Simulation summary

A surface Ge atom (bonded to 2 Ge, and to 2 O of the adsorbate; 0.7 Å below the adsorbate-free surface's top heavy atom; one of 2 alike) beside reacted O2 (split into 2 × O (on Ge)) on bare Ge(100), with buckled dimers (p(2×2)) (coverage 0.78 per nm²) was studied in r²SCAN ΔSCF on r²SCAN+rVV10 geometries (remark: a 3p hole stands in for the 3d one; other products may be lower), where its Ge 3d5/2 core ionization energy (relative to the vacuum level of the surface with no adsorbate, calibrated using one experimental peak) equals 34.59 eV, its Ge 3d5/2 chemical shift referenced to the substrate's own Ge 3d5/2 line equals 0.79 eV, its initial-state contribution to the substrate-referenced germanium 3d5/2 binding-energy shift equals 0.36 eV and its Ge 3d5/2 final-state shift vs. the substrate line equals 0.43 eV. Within CCSD(T)//ωB97X-D3(BJ), the gas-phase dissociative ionization e⁻ + ClNO2 → NO2⁺ + Cl + 2 e⁻ (remark: not checked against measurements) is found to have a thermochemical threshold Eth(0 K) of 10.94 eV. H interstitial defect in amorphous InGaZnO4 (site mean, EF set to the CBM, μ = ½E(H2)) was studied in HISS (remark: a learned potential made the glass; not checked against measurements), where its defect formation energy, q = +1 equals -0.37 eV and its formation energy in charge state -1 (hydride configurations only for charge -1) equals 0.75 eV. the reaction CH4* → CH3* + H* on Ir(111) precovered with 5.8 CH3C per nm² (1.03 nm² cell) was studied in harmonic transition-state theory on r²SCAN+rVV10//rev-vdW-DF2 (remark: the same calculation in rev-vdW-DF2 missed its lab check on clean surfaces' barriers), where its log10 of the rate constant of the forward reaction in s⁻¹ at 200 °C equals 3.0, its log10 of the rate constant of the forward reaction in s⁻¹ at 300 °C equals 4.4, its log10 of the rate constant of the forward reaction in s⁻¹ at 400 °C equals 5.4, its log10 of the reverse reaction rate per site in s⁻¹ at unit coverages and 300 °C equals 6.0 and its log10 of the reactive sticking coefficient at 300 °C, neglecting site blocking by the layer equals -6.4. A surface Si atom (bonded to 2 Si and 4 Ti, and to In of the adsorbate; level with the adsorbate-free surface's top heavy atom; one of 2 alike) beside reacted InMe3 (split into C2H6In (on Si and Ti) and CH3 (on Si)) on pristine C54 TiSi2(001) (0.64 nm⁻² coverage) was studied in r²SCAN+rVV10 (remark: the thin slab distorts; the surface is metastable, as it has a lower form; other products may be lower), where its shortest Si–Si bond length equals 2.53 Å, its max. Si-Si bond distance equals 2.54 Å, its smallest bonded Si–Ti distance equals 2.54 Å, its Si-Ti bond length (max) equals 2.95 Å and its surface–adsorbate Si–In bond length equals 2.63 Å. A Ga atom (neighbours O at 1.81, 1.84, 1.86 and 1.88 Å; nearest metal Zn at 2.79 Å; 2.88 Å from the defect) at an O vacancy (charge +2; the missing O was bonded to 2 Ga and 2 Zn; nearest metals Zn at 1.6 Å, Zn at 2.1 Å, Ga at 2.4 Å, Ga at 2.9 Å and Zn at 3.1 Å) in amorphous Ga-Zn oxide (Ga:Zn = 1:2) was studied in HSE06 on r²SCAN geometries (remark: such values missed their lab check; a learned potential made the glass; includes a lasting rearrangement of the glass), where its ⁷¹Ga NMR quadrupolar coupling parameter C_Q equals 15.5 MHz and its electric field gradient asymmetry parameter equals 0.69. silica [P3121] (α-quartz type, uniaxial deformation normal to (10-10), no lateral cell relaxation) was studied in DFT-r2SCAN (remark: on a k-mesh that may miss the band edges), where its computed energy gap Eg at tensile strain ε = 12% equals 5.89 eV, its computed energy gap Eg at tensile strain ε = 15% equals 5.57 eV, its computed energy gap Eg at tensile strain ε = 18% equals 5.19 eV, its computed energy gap Eg at tensile strain ε = 21% equals 4.78 eV, its computed energy gap Eg at tensile strain ε = 21.8% equals 4.67 eV and its computed energy gap Eg at tensile strain ε = 22.5% equals 4.56 eV. Within RPBE//r²SCAN+rVV10, the reaction F(g) → F(surface) on tungsten (110) surface, bare before adsorption, with 1.2 × 10¹⁴ F atoms/cm² adsorbed (A = 0.85 nm² per surface cell) (remark: r2SCAN+rVV10 missed its lab check) is found to have an average reaction energy from zero to this coverage of -4.50 eV. Within r²SCAN on r²SCAN+rVV10 geometries, the reaction Si-O + HCl → Si-Cl + H-O of one molecule with one Si-O bond in P2O5-SiO2 glass with an atomic ratio Si:P of 8:1 (model composition Si32P4O74) (one bond selected for low ETS, r = 1.63 Å, CN(attacked Si) = 4 O, CN(leaving O) = 2 Si, θ(Si–O–Si) = 137°) (remark: barely checked against measurements; the glass is a bond-switching model; probably about 0.2 eV too low, to judge by coupled cluster on molecules; the highest of 2 saddles) is found to have an energy of the activated complex relative to the free gas and the bare glass of 0.96 eV and a barrier height from the molecule's lowest-energy configuration adjacent to the bond of 1.13 eV. Within r²SCAN+rVV10, the etch step (*Si)2SiCl2 → the surface without it + SiCl2(g) (SiCl2 leaving; once the site has reacted with 1 HCl) on Si(100)-(2×1), with one H on each dimer atom (1.18 nm² cell) (remark: this method missed its lab check on barriers; a spin crossing wasn't calculated; the saddle may be that of another motion) is found to have an Ea,overall (largest rise from any state to a later one, incl. desorption) of 3.50 eV. Ca adatom on free-standing 1L 1H-WS2 with one V_W point defect (at the transition state for crossing the sheet) was studied in r²SCAN+rVV10, where its distance from the sheet's mid-plane equals 1.97 Å, its Bader charge of Ca equals 1.48 e, its Hirshfeld spin population of Ca, N↑ − N↓ equals 0.00 μB, its net spin magnetization equals 0 μB, its distance of closest approach between Ca and S atoms equals 2.47 Å and its sheet deformation energy equals 1.85 eV. A Cl atom (bonded to Mo, and to Hf of the surface; one of 2 alike) of intact adsorbed MoO2Cl2 on clean (-111) face of HfO2 in the monoclinic phase (0.76 nm⁻² coverage) was studied in r²SCAN on r²SCAN+rVV10 geometries, where its Bader effective charge of chlorine in the ground state equals -0.60 e, its final-state partial charge on Cl from Bader analysis, including the charge of the core hole equals 0.05 e and its gain in QTAIM electron population of the adsorbate due to the core hole (exaggerates the charge transfer) equals 0.24. Within ωB97M(2)//PBE0-D3(BJ), the gas-phase reaction ZnMe(NHiPr) → ZnMe + NHiPr (remark: not checked against measurements) is found to have a bond dissociation energy at 298 K (as an enthalpy) of 337.1 kJ/mol. Within one-shot HSE06 on r²SCAN+rVV10 orbitals and geometries, an unsupported (110) nanosheet comprising 16 cationic layers of m-Hf0.5Zr0.5O2 (P21/c) (plane-by-plane Hf/Zr ordering, uncovered surfaces) (remark: not checked against measurements) is found to have a γ_surf (mean of both faces) of 1.45 J m⁻², an E − E(bulk monoclinic P21/c) of 215.4 meV per cation and an E_rel of the parent crystal (reference: bulk monoclinic P21/c) of 0.1 meV per cation. Within r²SCAN+rVV10, an unsupported (010) nanosheet comprising 6 cationic layers of m-ZrO2 (P21/c) (1 O per face in a 27 Å² surface unit cell, each replaced with 2 Cl) (remark: not checked against measurements) is found to have a mean metal–ligand bond distance ⟨d⟩ in metal layer 1 numbered from the surface and averaged over the two faces of 2.211 Å, a mean metal–ligand bond distance ⟨d⟩ in metal layer 2 numbered from the surface and averaged over the two faces of 2.141 Å and a mean metal–ligand bond distance ⟨d⟩ in metal layer 3 numbered from the surface and averaged over the two faces of 2.142 Å. Within DFT-HSE06, tin replacing arsenic in indium arsenide (q = -1) is found to have a Sn–In distance to the 4 nearest In neighbors of 2.71 Å and a Sn–In bond-stretching stiffness for each of the 4 In atoms closest to Sn of 7.2 eV/Å². Within transition-state theory on optB88-vdW//r²SCAN+rVV10, the reaction O-[C3H9Si]* + HfCl4 → O-HfCl3* + [C3H9Si]Cl at a full inhibitor layer of (dimethylamino)trimethylsilane (bound by SiMe3(NMe2) + H* → SiC3H9* + C2H7N; 3.4 per nm²), less one molecule per cell, on a-TiO2 with a surface OH coverage of 4.1 per nm² (10 Pa gas pressure, 1.46 nm² cell) (remark: not checked against measurements; one patch of a glass that a learned potential made; with estimated vibrations) is found to have a log10(k/s⁻¹) from the adsorbed state at 250 °C of -2.6. Within transition-state theory on r²SCAN+rVV10, H2O adsorbed on a full inhibitor layer of (dimethylamino)trimethylsilane (bound by SiMe3(NMe2) + H* → SiC3H9* + C2H7N; 2.7 per nm²) on amorphous Al2O3 with 7.2 OH per nm² (1.11 nm² cell, gas at 10 Pa) (remark: this method missed its lab check on layers' densities and losses; one patch of a glass that a learned potential made; the slab has a lower form) is found to have a lg θeq for molecular adsorption at 250 °C, with no reactions considered of -4.2. An oxygen vacancy defect next to an oxygen vacancy defect in rutile germanium dioxide (global-minimum configuration found for each charge state) was studied in DFT-HSE06 (remark: the supercell may bias an open shell's anisotropy; not checked against measurements), where its Fermi level above EV at which the stable charge state changes between +2 and +1, for a hydrostatic volume change of +1.5% equals 2.965 eV, its thermodynamic transition level ε(+2/+1) relative to the valence band maximum under +2% biaxial strain in the (001) plane equals 2.953 eV and its (+2/+1) charge transition level above the VBM at +1% strain under uniaxial stress along [100] equals 3.031 eV. Within DFT-r2SCAN, H interstitial in amorphous In-Ga-Zn-O (In:Ga:Zn = 2:2:1) (charge +1, hydroxyl O bonded to In at 2.09 and 2.28 Å, next O at 1.81 Å from H) (remark: a learned potential made the glass; this method's wavenumbers just missed their lab check) is found to have a harmonic O–H bond-stretching wavenumber of 3497 cm⁻¹, an O–H bond length of 0.977 Å and a Bader charge of H of 0.59 e. Within LAK on r²SCAN geometries, an O atom (bonded to 3 Ga; 3.24 Å from the defect) at interstitial H (charge -1; as H on metal; nearest metals Ga at 1.6 Å, Ga at 2.3 Å, Ga at 2.6 Å, Ga at 2.7 Å and Ga at 3.1 Å) in Ga2O3 in the amorphous phase (remark: such values missed their lab check; a learned potential made the glass; usually not the lowest form at this charge; includes a lasting rearrangement of the glass) is found to have a ¹⁷O NMR quadrupolar coupling parameter C_Q of 6.10 MHz. Within ωB97M-V/SMD//B3LYP-D4 with no outer waters and a literature proton hydration energy, the aqueous equilibrium [VO(OH)3] + Cl⁻ + H2O + H⁺ ⇌ [VO2Cl(H2O)3] (remark: not checked against measurements, and ωB97M-V/SMD's mean absolute error on binding constants is 8.1 log units) is found to have a logarithm of the equilibrium constant (log_10 K) at 25 °C of -1.9 and a standard Gibbs free energy of reaction at 25 °C of 10.9 kJ/mol. Within a mean-field microkinetic model on rev-vdW-DF2 (worse than guessing on published processes), thermal ALD of Mo on Mo(321) from Mo((CH3)3CN)2(N(CH3)2)2, then O2, then H2 (doses: 10 Pa for 2 s then 100 Pa for 10 s then 100 Pa for 10 s, with 5 s purges) (remark: this model missed its lab check; every site acts as a step edge in the model; the model has no sink for the precursor's carbon, so any that stays limits growth; saturation is unsure, as dense layers rebuild the surface; self-limited growth) is found to have a net GPC (Mo, 400 °C) of 0.75 atoms/nm². A neutral N atom on Si's site in chlorine-passivated silicon (001) surface with 2×1 periodicity (lateral cell area of 2.36 nm²) was studied in RPBE//r²SCAN+rVV10 (remark: r2SCAN+rVV10 missed its lab check; includes a rearrangement of the surface), where its ΔE_seg (L9 → L3, trough site between dimer rows), <0 favourable equals 0.18 eV, its segregation energy from the ninth to the third atomic layer (under a dimer row), negative if favourable equals -0.45 eV, its E(layer 4, between dimer rows) − E(layer 9) equals 0.14 eV, its segregation energy to the 4th atomic layer from the 9th, under a dimer row (negative = energetically favored) equals -0.27 eV and its energy change on moving the atom from the ninth to the sixth layer equals 0.01 eV. Within DFT-r2SCAN, the 11 O atoms (those within 4 Å of the defect) at an O vacancy (charge 0; the missing O was bonded to 4 In; nearest metals In at 1.8 Å, In at 2.2 Å, In at 2.9 Å, In at 3.0 Å and In at 3.1 Å) in In2O3 in the amorphous phase (remark: not checked against measurements; a learned potential made the glass; it may ionize in a larger cell; includes a lasting rearrangement of the glass) is found to have a mean initial-state ΔEB(O 1s) relative to the same atoms with no defect of 0.04 eV. Within ωB97X-D3(BJ), gaseous SiMe3(NC4H8) (name: trimethyl(pyrrolidino)silane) is found to have a Hirshfeld partial charge on silicon of 0.41 e, a Hirshfeld partial charge on each Me ligand of -0.09 e and a Hirshfeld charge on the pyrrolidino ligand of -0.12 e. the gas-phase ligand exchange WH2Cp2 + AlH3 → WH3Cp + AlH2Cp was studied in transition-state theory with Eckart tunneling on ωB97M-V//ωB97X-D3(BJ) (remark: not checked against measurements; in ωB97M-V at 300 °C it's limited by the products' separation, so only an upper bound; a ground state's spin is unsure; one step's saddle wasn't found in DFT; needs a change of spin, so may be far slower; strong spin-orbit coupling is left out), where its decadic logarithm of the fraction of reactive collisions for the singlet pathway in the infinite-pressure limit at 100 °C equals -29.0, its decadic logarithm of the fraction of reactive collisions for the singlet pathway in the infinite-pressure limit at 200 °C equals -21.9, its decadic logarithm of the fraction of reactive collisions for the singlet pathway in the infinite-pressure limit at 300 °C equals -17.3 and its decadic logarithm of the fraction of reactive collisions for the singlet pathway in the infinite-pressure limit at 400 °C equals -14.0. Within harmonic transition-state theory on r²SCAN+rVV10//rev-vdW-DF2, *TaI5 → *TaI4 + *I on TaSi2(10-12) (Si-terminated) (remark: the same calculation in rev-vdW-DF2 missed its lab check on barriers; the surface itself rearranges; the saddle has no imaginary mode on a rigid slab; the saddle is mainly another motion than the bond's breaking; further bonds break past the saddle) is found to have a log10 of the reverse reaction rate per site in s⁻¹ at unit coverages and 300 °C of -1.7. the gas-phase dissociation AlMe2(CF3)⁻ → AlMe(CF3)⁻ + CH3 was studied in ωB97M-V//ωB97X-D3(BJ) (remark: not checked against measurements), where its energy change on dissociation at 0 K equals 2.41 eV. Within DD-RSH-CAM, lanthanum replacing aluminum in Al7GaN8 [Cm] (alloy with ordered site occupancy, 2a crystallographic site with 4 adjacent nitrogen atoms, 1.90 Å away on average) is found to have a 300 K emission peak width (FWHM) for capture of a CBM electron by the +1 charge state of 0.59 eV. gaseous Mo(CO)(N2) (name: carbonyl(dinitrogen)molybdenum) was studied in binary-encounter-Bethe (BEB) theory on Hartree-Fock orbitals with an ωB97M-V threshold (remark: not checked against measurements; Hartree-Fock's electronic state may differ from DFT's; a ground state's spin is unsure), where its ionization rate constant Kiz for Maxwellian electrons at Te = 2 eV equals 1e-15 m³/s, its ionization rate constant Kiz for Maxwellian electrons at Te = 3 eV equals 4.9e-15 m³/s, its ionization rate constant Kiz for Maxwellian electrons at Te = 5 eV equals 2.1e-14 m³/s and its ionization rate constant Kiz for Maxwellian electrons at Te = 10 eV equals 8.7e-14 m³/s. the gas-phase dissociation Zn(OtBu) → Zn + OtBu was studied in B2GP-PLYP-D3(BJ)//ωB97X-D3(BJ) (remark: not checked against measurements), where its 0 K bond dissociation energy equals 1.36 eV.